Calculations on NaLiNb2O6 (R3) with PBE0 (remark: doubtful: it includes the strain energy of another functional's geometry) yield a formation energy referenced to the R3c phases of LiNbO3 and NaNbO3 of 16.85 meV atom⁻¹.
With DFT (PBEsol), we obtain for Na3LiNb4O12 (R3) a formation energy referenced to the R3c phases of LiNbO3 and NaNbO3 of 12.17 meV atom⁻¹.